Calculated properties

| compound | case | functional | remark | enthalpy change of the reaction at 298 K [eV] |
|---|---|---|---|---|
| the reaction NbI5(g) + 13/2 SiH3Cl(g) → NbSi2(s) + 5/4 SiI4(g) + 13/4 SiH2Cl2(g) + 13/2 H2(g) | - | CCSD(T) with measured sublimation enthalpies and rev-vdW-DF2's formation energy of the solid | - | -3.18 |
| the reaction Ir(C2H4)2Cp(g) + 5/2 CH3CH(CH3)OH(g) → Ir(s) + 5/2 CH3C(CH3)O(g) + 9/2 C2H4(g) | - | ωB97M(2) with measured sublimation enthalpies | the same calculation in ωB97M-V missed its lab check | 2.39 |
| reaction RhH(PF3)4(g) → Rh(s) + 4 PF3(g) + 1/2 H2(g) | - | ωB97M(2) with measured sublimation enthalpies | the same calculation in ωB97M-V missed its lab check | 2.12 |
| reaction Ni(iPr-amd)2(g) + SiH3N(CH3)2(g) → NiSi(s) + 2 CH3CH(CH3)NCHCH3(g) + 2/3 CH2CCH2(g) + CH3NCH2(g) + 2 CH3CN(g) + 11/3 H2(g) | iPr-amd: N,N'-diisopropylacetamidinate | ωB97M(2) with measured sublimation enthalpies and rev-vdW-DF2's formation energy of the solid | the same calculation in ωB97M-V missed its lab check | 3.66 |
| reaction Ru(cymene)(chd)(g) + 5/2 CH3OH(g) → Ru(s) + 8 C2H4(g) + 5/2 CO(g) | chd: 1,3-cyclohexadiene, cymene: p-cymene | CCSD(T) with measured sublimation enthalpies | - | 5.35 |
| net deposition reaction TaCl₅ (g) + 9⁄2 Si₂H₆ (g) -> TaSi₂ (s) + 5⁄2 SiCl₂ (g) + 9⁄2 H₂ (g) + 9⁄2 SiH₄ (g) | - | ωB97M(2) with measured sublimation enthalpies and rev-vdW-DF2's formation energy of the solid | the same calculation in ωB97M-V missed its lab check | 0.88 |
| reaction Mo((CH3)3CN)2(N(CH3)2)2(g) + 8 SiHCl3(g) → MoSi2(s) + 6 SiCl4(g) + 2 CH3C(CH2)CH3(g) + 2 CH3NCH2(g) + 6 H2(g) + N2(g) | - | ωB97M(2) with measured sublimation enthalpies and rev-vdW-DF2's formation energy of the solid | the same calculation in ωB97M-V missed its lab check | 1.10 |
| reaction Co(Me-amd)2(g) + 2 SiH3N(CH3)2(g) → CoSi2(s) + HMe-amd(g) + CH3NCNCH3(g) + 2 HN(CH3)2(g) + 1/2 C2H4(g) + 2 H2(g) | HMe-amd: N,N'-dimethylacetamidine, Me-amd: N,N'-dimethylacetamidinate | ωB97M-V with measured sublimation enthalpies and rev-vdW-DF2's formation energy of the solid | this method missed its lab check | -0.52 |
| reaction Mo((CH3)3CN)2Cl2(g) + 5 HCOOH(g) → Mo(s) + 2 CH3CN(g) + 9 HCHO(g) + 2 HCl(g) + H2O(g) | - | ωB97M(2) with measured sublimation enthalpies | the same calculation in ωB97M-V missed its lab check | 10.69 |
| reaction TiCpCl3(g) + 5/2 [AlI3]2(g) + 15/2 H2(g) → Al3Ti(s) + AlCp(g) + AlCl3(g) + 15 HI(g) | - | CCSD(T) with measured sublimation enthalpies and rev-vdW-DF2's formation energy of the solid | - | 17.42 |
| reaction 9 Cu(dmap)2(g) + 22 Al(CH3)3(g) → Cu9Al4(s) + 18 Al(dmap)(CH3)2(g) + 30 CH3(g) | dmap: 1-dimethylamino-2-propoxide | ωB97M(2) with measured sublimation enthalpies and rev-vdW-DF2's formation energy of the solid | the same calculation in ωB97M-V missed its lab check | 6.73 |
| reaction of gaseous Ni(CO)₄ with 4 SiH₃Cl(g) to give solid NiSi₂, 2 SiCl₂(g), 4 CO(g) and 6 H₂(g) | - | ωB97M-V with measured sublimation enthalpies and rev-vdW-DF2's formation energy of the solid | this method missed its lab check | 2.16 |
| reaction ScCp2Cl(g) + 4 AlH3(N(CH3)3)(g) → Al3Sc(s) + AlCl(g) + 2 CpH(g) + 4 N(CH3)3(g) + 5 H2(g) | - | ωB97M(2) with measured sublimation enthalpies and rev-vdW-DF2's formation energy of the solid | the same calculation in ωB97M-V missed its lab check | 3.66 |
| W(C₆H₆)₂(g) + 2 SiHCl₃(g) + 2 H₂(g) → WSi₂(s) + 2 C₆H₆(g) + 6 HCl(g) | - | ωB97M(2) with measured sublimation enthalpies and rev-vdW-DF2's formation energy of the solid | the same calculation in ωB97M-V missed its lab check | 1.75 |
| reaction 3 Mo(PF3)6(g) + 2 SiHCl3(g) → Mo3Si(s) + SiCl4(g) + 18 PF3(g) + 2 HCl(g) | - | ωB97M(2) with measured sublimation enthalpies and rev-vdW-DF2's formation energy of the solid | the same calculation in ωB97M-V missed its lab check | 9.24 |
| net deposition reaction TiI₄ (g) + 4⁄3 SiH₃N(CH₃)₂ (g) -> TiSi (s) + 1⁄3 SiI₄ (g) + 4⁄3 HN(CH₃)₂ (g) + 8⁄3 HI (g) | - | CCSD(T) with measured sublimation enthalpies and rev-vdW-DF2's formation energy of the solid | - | 1.80 |